Simulation summary

[PBEsol] SiO2 [No. 4], Sb on the Si site (site 2 of 2), 1 out of 12: net spin moment of the cell = 1.001 μB, largest spin moment on one atom = 0.215 μB
[r²SCAN] ZnInAlO4 [Imma], Cd substituting for In, 1 in 4: net spin moment of the cell = 1 μB, largest spin moment on one atom = 0.163 μB
[PBEsol] CaMg2Bi2 [P-3m1], In substituting for Mg, 1 in 12 (remark: doubtful): net spin moment of the cell = 0.197 μB, largest spin moment on one atom = 0.030 μB
[PBEsol+D3(BJ)] Mg2SnSiN4 [C2], Bi substituting for Sn, 1 in 4: net spin moment of the cell = 0.945 μB, largest spin moment on one atom = 0.254 μB
[r2SCAN+D4] Mg2SSe [No. 115], As on the Se site, 1 out of 8: net spin moment of the cell = 1 μB, largest spin moment on one atom = 0.334 μB
[PBEsol] BiBa2SbO4Cl2 [No. 38], neutral antisite Bi on the Ba sublattice (site 2 of 2), 30-site supercell (remark: doubtful: the moment doesn't fit the electron count, so bands are partly filled on this k-mesh): net spin moment of the cell = 0.674 μB, largest spin moment on one atom = 0.116 μB
[LDA] ZnLi6O4 [No. 137], neutral interstitial H atom, 44-site supercell: net spin moment of the cell = 0.926 μB, largest spin moment on one atom = 0.221 μB
[LDA] SnC3O8 [No. 5], Al on the C site (site 1 of 2), 1 out of 6: net spin moment of the cell = 1 μB, largest spin moment on one atom = 0.363 μB